Calculated properties

N added to a regular Si-Si bond near the interface of SiO₂ on Si-strained Si₀.₇₅Ge₀.₂₅(001), distance from interface 1 into the Si₀.₇₅Ge₀.₂₅: 1.6 Å / HSE06 (remark: one site in one model; the defect moves or rebonds away from this site; its rebonding leaves an atom further out short of a bond; this method missed its lab check) / transition level above valence band of Si0.75Ge0.25 (+1/-1) 0.72 eV